Computed values

Mo2N(001) slab (β phase, Mo/N termination) with MoO2Cl adsorbed
functional: rev-vdW-DF2
minimum Mo-Mo bond length between adsorbate and surface: 2.73 angstrom
smallest bond length between Cl of the adsorbate and Mo of the surface: 2.54 angstrom
smallest bond length between O of the adsorbate and Mo of the surface: 2.00 angstrom
d_Mo–Cl of the adsorbed species: 2.42 angstrom
longest Mo-O bond length in the adsorbate: 1.83 angstrom

low-density a-InGaZnO4 (ρ = 5.53 g/cm³), Zn atom (neighbours O at 1.97, 1.99 and 2.02 Å; H at 1.63 Å; nearest metal Zn at 2.77 Å; 1.63 Å from the defect) at interstitial H (charge -1; as H on metal; nearest metals Zn at 1.6 Å, Zn at 1.7 Å, In at 2.3 Å, Ga at 3.3 Å and Zn at 3.5 Å)
functional: r2SCAN ΔSCF
remark: not checked against measurements; a learned potential made the glass; usually not the lowest form at this charge; without the cell's charged background, about 0.2 eV higher per unit of positive charge
Zn 2p core-level binding energy shift relative to the Zn average in the defect-free film: 0.09 eV

gaseous GeF(NH2), name: amidofluorogermanium
functional: CCSD(T)//ωB97X-D3(BJ)
remark: not checked against measurements
ionisation energy (vertical): 10.49 eV
adiabatic ionization energy: 9.74 eV
adiabatic electron affinity: 0.10 eV
anion VDE: 0.85 eV

amorphous ZrO2 film on amorphous SiO2, Zr atom (bonded to 7 O at 2.03 to 2.23 Å; 6.2 Å into the amorphous ZrO2 from the interface) in a stack
functional: PBEsol ΔSCF on HSE06 geometries
remark: atoms' shifts narrowly missed their lab check; one small model of the interface
Zr 3d core-electron binding energy shift (ΔCEBE), with the a-ZrO2 interior average set to zero: -0.01 eV
initial-state ΔBE(Zr 3d) vs. mean line in the a-ZrO2 interior: 0.03 eV
final-state contribution to the Zr 3d core-level shift relative to the mean line inside the amorphous ZrO2: -0.04 eV